{"formula": "reaction 2 Al(CH3)2Cl(g) + 1/3 [CuI]3(g) → Cu(s) + Al(CH3)2I(g) + Al(CH3)Cl2(g) + CH3(g)", "xc": "CCSD(T) with measured sublimation enthalpies", "enthalpy of reaction at 298 K [eV]": 1.24}
{"formula": "4H-SiC", "sg": "P63mc", "case": "Pd on C's site, 4H polytype, hexagonal (h) C site, neutral, 1e20 defects/cm³, averaged over directions", "xc": "HSE06 (partly with r²SCAN force constants) + T-matrix and Boltzmann transport", "remark": "the same calculation in r2SCAN missed its lab check; from a small supercell, whose images affect the defect strongly", "decrease in the lattice contribution to the thermal conductivity at 300 K [%]": 70, "increase in thermal resistivity at 300 K [m K/kW]": 5.0}
{"formula": "surface step Ni(CH2CHCH2)2(ads) → Ni(CH2CHCH2)(ads) + CH2CHCH2(ads) on Al/Ni-terminated NiAl(110) with a preadsorbed CH3CH(CH2)CH3 coverage of 2.1 nm⁻²", "case": "0.94 nm² cell", "xc": "r²SCAN+rVV10//rev-vdW-DF2", "remark": "the same calculation in rev-vdW-DF2 missed its lab check on clean surfaces' barriers", "forward barrier E_a,fwd, referenced to the adsorbed reactant [eV]": 0.55, "transition-state energy relative to the gas-phase reactant [eV]": -0.76, "coverage-induced shift of the transition-state energy from its clean-surface value, both relative to the gas phase [eV]": 0.12}
{"formula": "bare Pt(111)", "case": "ordered monolayer of the phosphonic acid C11H23O3P (R-PO(OH)2 → RPO3H* + ½ H2, R = undec-10-enyl), 5 molecules per nm², 1 per cell", "xc": "rev-vdW-DF2", "remark": "not checked against measurements", "bare-surface work function Φ_0 [eV]": 5.98}
{"formula": "the aqueous equilibrium [RhCl2(H2O)4]⁺ + Cl⁻ ⇌ [RhCl3(H2O)3] + H2O", "xc": "ωB97M-V/SMD//B3LYP-D4 with 12 explicit outer waters", "remark": "this method missed its lab check; the method's mean absolute error on like measurements is 2.5 log units", "log10 of the association constant at 25 °C": 1.7, "standard reaction Gibbs energy at 25 °C [kJ/mol]": -9.5}
{"formula": "GeH4 on an otherwise clean Ti(0001) surface", "case": "coverage 0.84 per nm², reacted: split into GeH (on Ti) and 3 × H (on Ti), 3 Ge-H bonds opened", "xc": "vdW-DF2", "shortest bond from adsorbate Ge to surface Ti [Å]": 2.62}
{"formula": "a bilayer of SnSSe (Se-Sn-S from the bottom) on GaSe in AbbA BaC stacking", "case": "sites lettered from the bottom, anions in capitals, strained to a common lattice", "xc": "rev-vdW-DF2", "remark": "not checked against measurements", "electrostatic potential jump from the vacuum below to the vacuum above [mV]": -431.3, "interlayer shear mode (SM) frequency for rigid layers [cm-1]": 14.3, "out-of-plane rigid-layer mode frequency [cm-1]": 27.4}
{"formula": "anatase TiO2 with 1 Gd for Ti and 1 F for O in 16 formula units", "case": "lowest arrangement found, stress-free, space group P1, the ideal anatase cell's axes a ≤ b", "xc": "DFT (LDA)", "remark": "not checked against measurements; functionals give different space groups", "a-axis length [Å]": 3.745, "unit-cell dimension b [Å]": 3.762, "lattice constant c [Å]": 9.737, "volume per formula unit [Å^3]": 34.29, "maximum angular distortion of the unit cell from 90° [deg]": 0.3}
{"formula": "free-standing single-layer hexagonal BN", "case": "one impact of a neutral 5 eV F atom, incident along the normal, on a line that passes 0.71 Å from B at the top and 0.73 Å from N at the top, slab at 0 K", "xc": "r²SCAN molecular dynamics", "remark": "not checked against measurements; one trajectory, not a mean", "relaxed depth of the F that stays below the host's highest atom, negative above it [Å]": -1.9, "number of lost slab bonds between the atoms that remain, after relaxing": 0.00}
{"formula": "reaction Ru(acac)2(CO)2* → Ru(CH3C(O)CHC(CH2)O)(acac)(CO)2* + H* on Al/Ru-terminated RuAl(110)", "case": "acac: acetylacetonate", "xc": "harmonic transition-state theory on optB88-vdW//rev-vdW-DF2", "remark": "the same calculation in rev-vdW-DF2 missed its lab check on barriers", "log10 of the rate constant of the forward reaction in s⁻¹ at 200 °C": 12.7, "log10 of the rate constant of the forward reaction in s⁻¹ at 300 °C": 12.8, "log10 of the rate constant of the forward reaction in s⁻¹ at 400 °C": 12.9, "log10 of the site-normalized backward rate constant in s⁻¹ at unit coverages, 300 °C": 3.7, "log10 γ at 300 °C, γ = reaction probability per gas-surface collision": 0.0}
{"formula": "one Sr atom on free-standing pristine monolayer 1H-MoS2", "xc": "RPBE on r²SCAN+rVV10 geometries", "remark": "the same calculation in r2SCAN+rVV10 missed its lab check", "binding strength at the deepest site, measured from the isolated atom (positive if bound) [eV]": 0.70}
{"formula": "an extra C atom in amorphous W2N", "case": "in one cell, at the most stable site, with nearby atoms W 2.11, W 2.14, W 2.15, W 2.21, W 2.21, W 2.21 Å away", "xc": "DFT (r2SCAN)", "remark": "a most stable site has a host atom moved to another place, and a lower one may have been missed; a learned potential made the glass", "Bader charge on C [e]": -1.66, "approximate V̄_C per atom [Å^3]": 4.5, "maximum host-atom displacement (N atom) [Å]": 3.10}
{"formula": "Al_Se defect in a free-standing 2H-MoSe2 monolayer", "xc": "hybrid DFT (HSE06)", "remark": "a charge is only barely stable; such values missed their lab check", "(+/0) thermodynamic transition level above the valence band edge [eV]": 0.12, "(+/0) thermodynamic transition level below the conduction band edge [eV]": 1.86, "ε(+1/0) vs. vacuum [eV]": -5.60}
{"formula": "bimolecular gas-phase exchange WBr5 + Al(CH3)2Cl → WBr4Cl + Al(CH3)2Br", "xc": "ωB97M-V//ωB97X-D3(BJ)", "remark": "not checked against measurements; strong spin-orbit coupling is left out", "Δ_rH(298 K) [kJ/mol]": 0.0, "Gibbs free energy change for the reaction at 100 °C and 1 bar [kJ/mol]": -0.6, "Gibbs free energy change for the reaction at 200 °C and 1 bar [kJ/mol]": -0.9, "Gibbs free energy change for the reaction at 300 °C and 1 bar [kJ/mol]": -1.2, "Gibbs free energy change for the reaction at 400 °C and 1 bar [kJ/mol]": -1.6}
{"formula": "gas-phase ligand exchange ScCp2Cl + Al(CH3)3 → Sc(CH3)CpCl + Al(CH3)2Cp", "xc": "ωB97X-D3(BJ)", "length of the new scandium–carbon bond in the first reaction product [Å]": 2.18, "BO_Mayer(Sc–C) of the new bond in product 1": 1.04, "q_Hirshfeld(Sc) in product 1 [e]": 0.58, "length of the new aluminum–carbon bond in the second reaction product [Å]": 2.26, "Mayer bond order of the new Al-C bond in the second product": 1.88, "Hirshfeld charge of the aluminum atom in the second product [e]": 0.50}
{"formula": "vitreous GeSe", "case": "reaction Ge-Se + HCl → Ge-Cl + H-Se of one molecule with one Ge-Se bond, at one 2.48 Å bond picked for a low product, with the attacked Ge bonded to 2 Se and 2 Ge, and the leaving Se to 2 Ge at an angle of 86° to the bond", "xc": "PBE0-D3(BJ) on r²SCAN+rVV10 geometries", "remark": "a learned potential made the glass", "computed HOMO–LUMO gap at Γ of the initial molecule-free cell [eV]": 1.92}
{"formula": "Rh", "sg": "Fm-3m", "case": "cleavage through a sheet of Fe on Rh sites in the (111) plane, 4.0 Fe per nm² or 1 per 4 primitive cells of the plane, neutral cell, cut between atomic planes 2.19 Å apart", "xc": "DFT (r2SCAN)", "remark": "r2SCAN probably overstates the clean faces' magnetism", "max. atomic magnetic moment (rigid opening displacement δ = 0.25 Å) [μ_B]": 3.47, "max. atomic magnetic moment (rigid opening displacement δ = 0.45 Å) [μ_B]": 3.48, "max. atomic magnetic moment (rigid opening displacement δ = 0.65 Å) [μ_B]": 3.48, "max. atomic magnetic moment (rigid opening displacement δ = 0.9 Å) [μ_B]": 3.48, "max. atomic magnetic moment (rigid opening displacement δ = 1.4 Å) [μ_B]": 3.47, "max. atomic magnetic moment (rigid opening displacement δ = 2.2 Å) [μ_B]": 3.46}
{"formula": "a-HfO2-coated a-In3GaZn2O8", "case": "O atom (bonded to 1 H at 0.99 Å, 1 Zn at 2.17 Å, 1 In at 2.18 Å and 1 Hf at 2.28 Å; bonded to the added H; 0.5 Å into the amorphous In3GaZn2O8 from the interface) at an O vacancy with added 2 H (charge +2; 0.4 Å into the amorphous In3GaZn2O8 from the interface) in a stack", "xc": "hybrid DFT (HSE06)", "remark": "one small model of the interface", "IAO atomic charge of oxygen in the electronic ground state [e]": -0.86}
{"formula": "β-Si3N4(0001) with 6.0 OH and 6.0 NH per nm²", "case": "reaction O-H* + AlMe3 → O-AlMe2* + CH4 (first ligand exchange), 1.50 nm² cell", "xc": "transition-state theory on HSE06-D3(BJ)//r²SCAN+rVV10 with a CCSD(T) cluster correction", "remark": "r2SCAN+rVV10 missed its lab check on barriers", "log10 of the rate constant (s⁻¹) for reaction from the adsorbed state at 400 °C": 7.4}
{"formula": "amorphous In-Ga oxide (In:Ga = 1:1)", "case": "O atom (bonded to 2 In and 1 Ga; 3.80 Å from the defect) at an O vacancy holding one H (charge +1; as H on metal; the missing O was bonded to 2 In and 2 Ga; nearest metals Ga at 2.1 Å, In at 2.2 Å, Ga at 2.4 Å, In at 2.9 Å and In at 3.4 Å)", "xc": "HSE06 on r²SCAN geometries", "remark": "such values missed their lab check; a learned potential made the glass; the structure isn't a minimum in HSE06", "C_Q(¹⁷O) [MHz]": 5.91}
{"formula": "Cl-terminated α-cristobalite SiO2(101) (4.9 Cl nm⁻²)", "case": "etch step (*O)SiCl3 + Cl2(g) → *OCl + SiCl4(g) (Cl2 breaking the last Si-O back bond; once the site has reacted with 2 HCl), 1.63 nm² cell", "xc": "r²SCAN+rVV10", "remark": "not checked against measurements", "adsorption energy ΔE_ads of the unreacted species (more negative = more strongly bound) [eV]": -0.27, "reaction energy from separated reactants to separated products [eV]": 1.40, "energy change on forming the adsorbed products from the separated reactants [eV]": 1.07, "desorption energy E_des of the volatile product [eV]": 0.33}
{"formula": "dissociation step *CHOH → *CH + *OH on the (100) facet of Ir", "xc": "optB88-vdW//rev-vdW-DF2", "remark": "not checked against measurements", "reaction energy at infinite separation of the adsorbed species [eV]": -0.79}
{"formula": "Al3Ru2", "sg": "I4/mmm", "case": "vacancy-assisted Cr migration, on Ru's site, paired with a vacancy of Ru, rich limits set by the pure elements or spontaneous vacancies, ignoring other compounds", "xc": "PBEsol on r²SCAN geometries", "remark": "the same calculation in r2SCAN missed its lab check; an upper bound; diffusion in real samples may be far faster", "Q with thermal equilibrium vacancies (Ru-rich limit) [eV]": 5.51, "Q with thermal equilibrium vacancies (Al-rich limit) [eV]": 3.83}
{"formula": "Ru(0001)-(2×2) with 0.25 ML of O in hcp sites", "case": "Si atom (bonded to 4 I, and to O of the surface) of intact adsorbed SiI4, coverage 0.99 per nm²", "xc": "RPBE ΔSCF on r²SCAN+rVV10 geometries", "remark": "its lab check passed, but had no case like this; at best metastable, as a reacted form is lower", "binding energy of the Si 2p3/2 photoemission line (zero at the Fermi level, calibrated using one measured line) [eV]": 101.22}